Simulation summary

Task: estimate the r2SCAN+rVV10 result for tetragonal Bi$_{2}$PdLa (#129).
Answer: electrons per atom (filled shells, La 5d) 2.2, electrons per atom (filled shells, La 4f) 0.2, band centre from the Fermi level (filled shells, La 4f) -1.65 eV, electrons per atom (filled shells, Pd 4d) 9.3, band centre from the Fermi level (filled shells, Pd 4d) -2.98 eV and electrons per atom (filled shells, Bi 6s) 1.7

Task: estimate the r2SCAN+rVV10 result for C2H5Cl (P21/c).
Answer: electrons per atom (filled shells, C 2p) 3.3, electrons per atom (filled shells, H 1s) 0.7, band centre from the valence band top (filled shells, H 1s) -3.92 eV, electrons per atom (filled shells, Cl 3p) 5.2 and band centre from the valence band top (filled shells, Cl 3p) -1.29 eV

Task: estimate the DFT (r2SCAN) result for monoclinic SnPO$_{4}$ (#14).
Answer: electrons per atom (filled shells, Sn 5s) 1.2, band centre from the valence band top (filled shells, Sn 5s) -4.41 eV, electrons per atom (filled shells, Sn 5p) 0.9, band centre from the valence band top (filled shells, Sn 5p) -4.95 eV, electrons per atom (filled shells, P 3p) 1.0 and band centre from the valence band top (filled shells, P 3p) -5.80 eV

Q: What does r2SCAN+rVV10 give for orthorhombic Bi$_{3}$Pd$_{2}$Ba$_{3}$ (#63)?
A: The electrons per atom (filled shells, Bi 6p) is 4.1 and the band centre from the Fermi level (filled shells, Bi 6p) is -2.08 eV.

Task: estimate the DFT (r2SCAN) result for Zr2Cr2Si2C (C2/m).
Answer: electrons per atom (filled shells, C 2p) 3.2 and band centre from the Fermi level (filled shells, C 2p) -3.97 eV

Q: What does DFT (r2SCAN) give for monoclinic Sc$_{6}$Ge$_{2}$As$_{3}$Te (#12)?
A: The electrons per atom (filled shells, Te 5p) is 4.6 and the band centre from the Fermi level (filled shells, Te 5p) is -3.67 eV.

Task: estimate the r2SCAN+rVV10 result for monoclinic Bi$_{2}$Au$_{2}$Ba (#11).
Answer: electrons per atom (filled shells, Bi 6p) 3.8 and band centre from the Fermi level (filled shells, Bi 6p) -3.03 eV

Q: What does r2SCAN+U give for tetragonal HfMnSr$_{2}$O$_{6}$ (#123)?
A: The electrons per atom (filled shells, Mn 3d) is 4.8, the band centre from the valence band top (filled shells, Mn 3d) is -4.23 eV, the electrons per atom (filled shells, Hf 5d) is 1.8, the band centre from the valence band top (filled shells, Hf 5d) is -3.27 eV, the electrons per atom (filled shells, O 2p) is 5.1 and the band centre from the valence band top (filled shells, O 2p) is -2.17 eV.